Computed values

Ca3OsN3 in Cmcm | r2SCAN | root-mean-square Fermi velocity: 1.35 10⁵ m/s | plasma frequency along a: 0.62 eV | plasma frequency along b: 0.55 eV | plasma frequency along c: 1.15 eV
LiPd2Be15 in P-6m2, (10-11) surface | r2SCAN | surface energy: 2.11 J/m²